A Zn atom (neighbours O at 1.92, 1.93 and 1.99 Å; H at 1.73 Å; nearest metal Zn at 2.88 Å; 1.73 Å from the defect) at interstitial H (charge 0; as H on metal; nearest metals Zn at 1.7 Å, Zn at 1.7 Å, Zn at 2.8 Å, Zn at 3.0 Å and Zn at 3.1 Å) in In-Ga-Zn oxide (amorphous, 1:3:6 metal atomic ratio) was studied in HSE06 on r²SCAN geometries (remark: a learned potential made the glass; the structure isn't a minimum in HSE06; this form is never the stable one in HSE06), where its s-like net spin within the atom's PAW radius equals -0.006 electrons, its p-projected spin density integrated over the atomic PAW sphere equals 0.011 electrons and its d-projected spin population within the atomic PAW sphere equals 0.028 electrons.

A Ga atom (bonded to 4 O; 2.99 Å from the defect) at an O vacancy (charge +2; the missing O was bonded to 3 Ga; nearest metals Ga at 2.6 Å, Ga at 2.8 Å, Ga at 2.8 Å, Ga at 3.0 Å and Ga at 3.2 Å) in amorphous Ga2O3 was studied in DFT (r2SCAN) (remark: not checked against measurements; a learned potential made the glass; without the cell's charged background, about 0.2 eV higher per unit of positive charge; with the core hole its sign may differ), where its initial-state ΔBE(Ga 1s) vs. the Ga mean in the defect-free film equals 0.37 eV and its initial-state Ga 1s core-level binding energy shift relative to the same atom in the defect-free structure equals 0.17 eV.